DFT results

Within PBEsol, aluminum orthotantalate [Cmc21, No. 36] is found to have a maximum distance from Al to its first-shell neighbors of 1.917 Å.

ordered TaGa0.5Al0.5 [Pmmm, No. 47] (biaxial ε_∥ = -1.5%, (001) plane) was studied in PBEsol, where its maximum distance from Al to its first-shell neighbors equals 2.835 Å and its ε_zz (z normal to the (001) plane) equals 0.750 %.

Al4N3F3 [C2] (-2% biaxial strain in the (001) plane) was studied in PBE, where its maximum distance from Al to its first-shell neighbors equals 2.077 Å and its ε_zz (z normal to the (001) plane) equals 1.159 %.

AlGaMgO4 [Imma, No. 74] (under uniaxial strain of -1.6% in the [100] direction) was studied in PBEsol, where its maximum distance from Al to its first-shell neighbors equals 1.931 Å and its mean lateral strain ε_lat equals 0.439 %.